First-principles data

crystal; symmetry; system; method; remark; result
wurtzite GaN; P63mc; Be on Ga's site next to interstitial H, charge 0, C3v symmetry, local vibrational mode: the highest of 5, mainly a stretch of N-H; r2SCAN meta-GGA; -; "anharmonic fundamental frequency in the independent-mode approximation 3426 cm-1; anharmonic first-overtone frequency 6732 cm-1; anharmonic fundamental wavenumber with deuterium substituted for hydrogen 2520 cm-1; anharmonic H/D frequency ratio 1.360; (ν_anh − ν_harm)/ν_harm -3.6 %"
hexagonal ZnO (zinc(II) oxide); P6₃mc; calcium on a zinc site at an I1-type (0001) stacking fault, in the q = 0 charge state; PBEsol on r2SCAN geometries; not checked against measurements; ΔE_seg (site adjacent to the fault plane, nearest position, negative = segregation favored) -0.011 eV
two-atom system of uncharged Cr and Ge in free space; -; lowest electronic state found, head-on collision, vs. center-of-mass energy; scalar-relativistic r2SCAN; not checked against measurements; "distance of closest approach r_0 at E = 1 eV 1.799 angstrom; distance of closest approach r_0 at E = 3 eV 1.682 angstrom; distance of closest approach r_0 at E = 10 eV 1.483 angstrom; distance of closest approach r_0 at E = 30 eV 1.259 angstrom; distance of closest approach r_0 at E = 100 eV 1.001 angstrom; distance of closest approach r_0 at E = 300 eV 0.763 angstrom"
cubic Rh (metallic rhodium); Fm-3m; Al_Rh at the 1/2⟨110⟩ edge dislocation, slip vector 1/2⟨110⟩ on (111), line sense along ⟨112⟩, one defect per 9.3 Å of dislocation length; DFT (PBEsol); the same calculation in r2SCAN missed its lab check in other metals; E_b to the dislocation, positive if attractive 0.29 eV